Simulation summary

[BLYP+D3(BJ)] CdHg3Zn3Te7 in R3m, no. 160, under biaxial strain of -1.2% in the (0001) plane (remark: doubtful: the gap is so narrow that the bands may be crossed or inverted): theoretical E_g (direct) = 0.016 eV
[LDA] RuCuZn2 in Fm-3m, no. 225: DOS near E_F (about ±0.2 eV) = 0.299 states/eV per atom, mean magnitude of the group velocity on the Fermi surface = 6.270 10⁵ m/s
[PET-MAD-S 1.6+D3(BJ) (machine-learned potential)] TeAsI in P3m1, no. 156 (remark: without LO-TO splitting): ω_max(Γ) = 215 1/cm
[r2SCAN] CsRbK2Ca4Bi4 in I4mm, no. 107: formation enthalpy = -0.9 eV per atom
[r2SCAN+rVV10] RePtS3Se in P3m1: calculated density = 8.043 g/cm^3, average nearest-neighbor distance ⟨d_NN⟩ = 2.409 angstrom, unit cell dimension a = 3.492 angstrom, unit-cell parameter c = 10.88 angstrom, average distance from the Re site to its 6 nearest neighbors = 2.465 angstrom
[r2SCAN] Mg3As2O8 in Cmce, no. 64: formation enthalpy = -2.3 eV per atom [expt.: Mg3As2O8 (phase not stated): formation enthalpy -3091.3 kJ/mol (298 K)]
[HSE06] Pt2In in P63/mmc, no. 194, under biaxial strain of +2% in the (0001) plane: theoretical E_g = 0.0 eV
[r2SCAN] Co2IrMoO8 in C2/m: largest atomic spin magnetic moment = 2.710 Bohr magnetons
[PBEsol] H4MnO2Cl2 in C2/m, no. 12, [001] axis strained uniaxially by +3% (remark: not the ground state): largest atomic spin magnetic moment = 4.461 Bohr magnetons, strain energy = 1.105 meV/atom, uniaxial tensile stress (negative in compression) = 0.918 GPa
[PBEsol] SrPbTeO6 in P312, no. 149 (remark: without LO-TO splitting): ω_max(Γ) = 655 1/cm
[PBEsol] Ni2SnSb in Amm2, no. 38: calculated density = 9.219 g/cm^3, average nearest-neighbor distance ⟨d_NN⟩ = 2.579 angstrom, unit cell dimension a = 3.907 angstrom, unit-cell edge length b = 3.452 angstrom, unit-cell parameter c = 9.559 angstrom, average distance from the Ni site to its 8 nearest neighbors = 2.633 angstrom
[r2SCAN+SOC] Sc2TaC2 in C2/c, no. 15, -3% (001) biaxial strain, out-of-plane dimension fixed: DOS near E_F (about ±0.2 eV) = 0.328 states/eV per atom, strain energy = 32.16 meV/atom, avg. in-plane stress (+ = tension) = -12.68 GPa
[r2SCAN] ScGe3O6H3 in R3m, no. 160, at 3 GPa: ΔV/V = -10.12 %
[r2SCAN] LaAgSb in P63/mmc, no. 194, keeping the LaCuSb lattice: average nearest-neighbor distance ⟨d_NN⟩ = 2.849 angstrom, average distance from the Ag site to its 7 nearest neighbors = 2.913 angstrom
[HSEsol] Sr2Au2Bi in Immm, no. 71: theoretical E_g = 0.0 eV
[AM05] AlSiO3 in P-31m, -2% uniaxial strain along [1-100]: theoretical E_g = 5.2 eV
[MACE-MPA-0 (machine-learned potential)] ZrTaNb in P3m1: G_H = 21.15 GPa, isotropic Young's modulus in the Voigt–Reuss–Hill (VRH) scheme = 60.02 GPa, C11 = 137.4 GPa, C12 = 109.7 GPa, C13 = 109.7 GPa, C33 = 188.5 GPa
[LDA] Ti6NiBi2 in P-62m, no. 189: DOS near E_F (about ±0.2 eV) = 0.926 states/eV per atom
[TASK] MgCd3Te4 in I-42m, no. 121, under biaxial strain of +1.5% in the (110) plane: theoretical E_g (direct) = 2.340 eV
[PET-OMAD-S+D3(BJ) (machine-learned potential)] scrutinyite-type SnO2, under biaxial strain of -4.5% in the (100) plane: strain energy = 33.84 meV/atom, avg. in-plane stress (+ = tension) = -10.63 GPa
[HSE06] SrCu4Sn2 in I4/mcm, +2.4% biaxial strain in the (001) plane: DOS near E_F (about ±0.4 eV) = 0.255 states/eV per atom, avg. in-plane stress (+ = tension) = 3.386 GPa
[HSE12s] MnIr2In4 in R-3m, no. 166 (remark: not the ground state): DOS near E_F (about ±0.2 eV) = 0.350 states/eV per atom, near-E_F spin polarization = -8.31 %, largest atomic spin magnetic moment = 4.519 Bohr magnetons
[SevenNet-0 (machine-learned potential)] VPt4Ni3Si4 in Pm: V/N = 13 A^3/atom
[PBEsol] stannite Cu2MnSnS4, ε = +1% along [001], all other strain components zero: theoretical E_g = 0.0 eV [expt.: unstrained Cu2MnSnS4 (stannite, I-42m): band gap 1.59 eV (direct)]